Computed values

PBEsol gives YPtAu2 (P4/mmm) a min. optical phonon freq. at Γ (imag. as negative) of 78.62 cm^-1.
HISS+SOC gives Hg8S6TeSe (Pm) an electron effective mass of 0.06 m_0.
r2SCAN-L gives WPdPt (Cmcm, orthorhombic) a formation enthalpy of -0.18 eV/atom.
PBEsol predicts that SnPbCd<sub>2</sub>SeTe<sub>3</sub> (Pm, monoclinic) has a bulk modulus B<sub>0</sub> of 35 GPa.
optB86b-vdW predicts that Sn<sub>2</sub>Pb<sub>2</sub>CGe<sub>3</sub> (Pmm2, orthorhombic) has an average volume per atom of 27.5 Å³ per atom.
HSEsol predicts that Fe2Zn2Ge (P-3m1) has a net magnetization of 1.05 Bohr magnetons per atom.
MACE-MPA-0 (machine-learned potential) predicts that Sr<sub>2</sub>CuO<sub>2</sub>F<sub>2</sub> (I4/mmm, tetragonal) (remark: without LO-TO splitting) has a top zone-centre optical mode of 414 cm^-1.
r2SCAN predicts that MgCd<sub>4</sub>S<sub>2</sub>Se<sub>3</sub> (Imm2, orthorhombic) ((001) plane strained biaxially by -3%) has a total (electronic + ionic) dielectric constant of 8.8.